With HSE06 on r2SCAN geometries, we obtain for an O atom (bonded to 2 Ga and 1 Zn; 3.89 Å from the defect) at an O vacancy (charge +2; the missing O was bonded to 1 In, 1 Ga and 1 Zn; nearest metals In at 2.3 Å, Zn at 2.4 Å, Ga at 2.7 Å, Zn at 2.9 Å and Zn at 3.5 Å) in a-InGaZnO4 at a low density of 4.75 g/cm³ (remark: such values missed their lab check; a learned potential made the glass; includes a lasting rearrangement of the glass; the sign means little, as η is near 1) an electric quadrupole coupling constant C_Q of the O-17 nucleus of 4.35 MHz.